NiCp2 adsorbed on α-cristobalite SiO2(101) with 2.4 OSiMe3 and 2.4 OH per nm² (coverage 0.61 per nm², intact) was studied in HSE06-D3//r²SCAN+rVV10 (remark: not checked against measurements; one of several forms of this termination; at best metastable, as a reacted form is lower in r2SCAN+rVV10), where its adsorption energy, defined as E(adsorbate/surface) − E(surface) − E(free adsorbate) equals -0.48 eV.
Within r²SCAN+rVV10, the etch step Cl(g) → Cl (on the site's own Si), with the surface's Si-Si and Si-Si (the named bond) parted (the first reaction of Cl• near the Si-Si back bond of (*Si)2SiCl2; once the site has reacted with 1 Cl2) on (111) surface of silicon with one Cl atop every top-layer Si atom (cell area 1.15 nm²) (remark: this method missed its lab check on barriers; an adsorbed atom starts beneath the surface; another bond may react more easily; includes the strain of a crowded layer; its electronic state is in doubt; semilocal DFT tends to lower or remove radicals' barriers) is found to have a reverse barrier of 2.53 eV.
the gas-phase dissociative ionization e⁻ + Zr(MeCp)2Me(OMe) → Zr(MeCp)Me(OMe)⁺ + MeCp + 2 e⁻ was studied in B2GP-PLYP-D3(BJ)//ωB97X-D3(BJ) (remark: not checked against measurements), where its thermochemical threshold at 0 K equals 9.84 eV.
Y on C's site in 3C-SiC (space group F-43m) was studied in DFT-r2SCAN (remark: the spin is unsure), where its unpaired electron number in the q = +4 state equals 1, its unpaired electron number in the q = +3 state equals 0.0, its unpaired electron number in the q = +2 state equals 1, its unpaired electron number in the q = 0 state equals 1, its m_loc(Y), q = +4, PAW-sphere projection equals 0.13 Bohr magnetons and its m_loc(Y), q = +2, PAW-sphere projection equals 0.30 Bohr magnetons.
Within RPBE-D3//r²SCAN+rVV10, CH₂ on beta-Si₃N₄ (0001) having 6.0 NH₂/nm² plus 6.0 NH/nm² (molecular adsorption, coverage 0.67 nm⁻²) (remark: not checked against measurements; at best metastable, as a reacted form is lower in r2SCAN+rVV10) is found to have an adsorption energy, defined as E(adsorbate/surface) − E(surface) − E(free adsorbate) of -1.79 eV.
Within DFT-PBEsol, S occupying a Ni site at the coincidence-site-lattice Σ7 (321)[1̄11] symmetric tilt boundary in CsCl-type NiAl (solute coverage of one atom per 0.92 nm²) (remark: not checked against measurements) is found to have a Rice-Wang change in cleavage work per impurity atom (negative when embrittling), impurity at its minimum-energy site on either cleaved surface of -2.05 eV.
the CFBr₂ + H channel of gas-phase CHFBr₂ dissociation was studied in r²SCAN-D4//ωB97X-D3(BJ) (remark: not checked against measurements), where its bond dissociation energy (BDE) at 0 K equals 3.86 eV.
Within r²SCAN+rVV10, Ce:ZrO₂ in the monoclinic P21/c structure at 6.25% cation substitution, the dopants filling consecutive adjacent cation planes normal to the polar phase's c axis (Zr₃₀Ce₂O₆₄ periodic cell, no epitaxial constraint, relaxed lattice) is found to have a Q_Bader(Ce), mean of 2.40 e, a Q_Bader(Zr), mean of 2.68 e and a Q_Bader(O), mean of -1.33 e.